DFT results

Compound & Case & Theory & Remark & Result \\
\hline
hydroxylated (101) surface of α-cristobalite SiO$_{2}$, 4.9 OH nm⁻², all single silanols & reaction O-WCl4* + H2O + H2O → O-WCl3(OH)* + HCl + H2O (co-reactant's ligand exchange; following O-H* + WCl5 → O-WCl4* + HCl; the grafted W is bonded to one O and one OH of the surface), 1.63 nm² supercell & transition-state theory on HSE06-D3(BJ)//r2SCAN+rVV10 & r2SCAN+rVV10 missed its lab check on barriers; a higher saddle may lie on the way; a lower path may exist; the products lie above the transition state; the saddle may be that of another motion & log10 of the rate constant in s⁻¹ from the adsorbed state at 100 °C -2.6; log10 of the rate constant in s⁻¹ from the adsorbed state at 200 °C 1.2; log10 of the rate constant in s⁻¹ from the adsorbed state at 300 °C 3.7; log10 of the rate constant in s⁻¹ from the adsorbed state at 400 °C 5.4 \\
Si$_{0.5}$Ge$_{0.5}$(001)-(2×1) at the Si in-plane lattice parameter (ε = −2.0%), otherwise clean & reaction In(CH3)2* → InCH3* + CH3* (decomposition of an adsorbed fragment; the group's CH3 moves to a surface Si atom that is three or more bonds from its site, and its In atom bonds to a surface Si atom that is two bonds from its site) at the two atoms of one dimer (Si-In(CH3)2 and Si-CH3), 2.36 nm² supercell & transition-state theory on rev-vdW-DF2//r2SCAN+rVV10 & r2SCAN+rVV10 missed its lab check on barriers; a state with two lone dangling bonds may have a lower, spin-polarized form; one random arrangement of the alloy & log10 of the rate constant in s⁻¹ from the start of the path at 400 °C 11.5; log10 of the rate constant in s⁻¹ from the start of the path at 600 °C 11.8; log10 of the rate constant in s⁻¹ from the start of the path at 800 °C 11.9; log10 of the rate constant in s⁻¹ from the start of the path at 1000 °C 12.0 \\
β-Si$_{3}$N$_{4}$(0001) with respective NH$_{2}$ and NH surface densities of 6.0 and 6.0 nm⁻² & reaction N-TaCl4* + N2H4 → N-TaCl3(NHNH2)* + HCl (co-reactant's ligand exchange; following N-H* + TaCl5 → N-TaCl4* + HCl; the grafted Ta is bonded to one N of the surface; one surface proton has also moved), cell area 1.50 nm² & transition-state theory on rev-vdW-DF2//r2SCAN+rVV10 & r2SCAN+rVV10 missed its lab check on barriers; a higher saddle may lie on the way; other bonds change too; the products lie above the transition state & log10 of the rate constant (s⁻¹) for reaction from the adsorbed state at 400 °C 2.9 \\
hydroxylated α-Al$_{2}$O$_{3}$(0001) slab carrying 15.3 bridging OH groups per square nanometre & reaction O-Ta(NtBu)(NEt2)2* + H2O → O-Ta(NtBu)(NEt2)(OH)* + HNEt2 (co-reactant's ligand exchange; following O-H* + Ta(NtBu)(NEt2)3 → O-Ta(NtBu)(NEt2)2* + HNEt2; the grafted Ta is bonded to one O and two OH of the surface), cell area 1.37 nm² & transition-state theory on HSE06-D3(BJ)//r2SCAN+rVV10 & r2SCAN+rVV10 missed its lab check on barriers; a higher saddle may lie on the way; a lower path may exist & log10 of the rate constant (s⁻¹) for reaction from the adsorbed state at 300 °C 0.6; log10 of the rate constant (s⁻¹) for reaction from the adsorbed state at 400 °C 2.3 \\